Calculated properties

## MgCdSe2 [P3m1]
r2SCAN and r2SCAN+rVV10 results
highest polar LO phonon frequency: 317 cm-1

## LiBr·H₂O [Cmcm]
r2SCAN results
highest polar LO phonon frequency: 3577 cm-1

## Sr₃Lu₄O₉ [R3]
r2SCAN results
highest polar LO phonon frequency: 676 cm-1

## CoSeO₃·H₂O [P2₁/c]
r2SCAN+U+rVV10 and HSE06 results
highest polar LO phonon frequency: 3612 cm-1

## Cr2VS4 [Cm]
r2SCAN and HSE06 results
highest polar LO phonon frequency: 391 cm-1

## Ca(HF₂)₂ [Fddd]
r2SCAN results
highest polar LO phonon frequency: 2002 cm-1

## W₂MoSe₆ [P6̄m2]
r2SCAN and r2SCAN+rVV10 results
highest polar LO phonon frequency: 355 cm-1

## W₂SeS₃ [Pm]
r2SCAN and r2SCAN+rVV10 results
highest polar LO phonon frequency: 429 cm-1

## Rb₂MnCl₆ [Fm3̄m]
r2SCAN+U+rVV10 and HSE06 results
highest polar LO phonon frequency: 369 cm-1

## CsGdMnSe₃ [Cmcm]
r2SCAN+rVV10 and HSE06 results
highest polar LO phonon frequency: 265 cm-1

## Ni2V2O7 [P21/c]
r2SCAN+U and HSE06 results
highest polar LO phonon frequency: 1000 cm-1

## Mg₂CdZnSe₄ [I4̄2m]
r2SCAN and r2SCAN+rVV10 results
highest polar LO phonon frequency: 334 cm-1